When a Vac_O-Ca_Y pair in cubic Y2O3 (Ia-3) (charge 0, spin 1/2, on the Y site with 6 O at a mean 2.28 Å, about C1 symmetry, nucleus: Ca with 5 O at 2.27 to 2.36 Å, part of the defect, 4.22 Å from the atom with the most spin) is calculated with r2SCAN on HSE06 geometries, the quadrupole coupling eQVzz/h of ⁴³Ca is -4.71 MHz and the net spin on the atom (in its Voronoi cell) is 0.138 electrons.